hcp Co [P63/mmc], -0.8% biaxial strain in the (0001) plane / PET-OMat-S (machine-learned potential) / lowest optical phonon at the zone centre (negative if imaginary): 156.8 cm⁻¹